gaseous BMe(NEtMe), name: (ethylmethylamido)(methyl)boron by ωB97M-V//ωB97X-D3(BJ) (remark: more diffuse functions might bind the anion more; the ion is at best metastable) => B 2p character of the added electron's orbital in the geometry-optimised anion 51 %, B 2s character of the added electron's orbital in the geometry-optimised anion 22 %, H 1s character of the added electron's orbital in the geometry-optimised anion 7 %, C 2p character of the added electron's orbital in the geometry-optimised anion 4 %, contribution from outside the free atoms' occupied shells to the extra electron's orbital in the optimised anion 12 %, root-mean-square (RMS) radius of the orbital occupied by the extra electron in the geometry-optimized anion 2.1 angstrom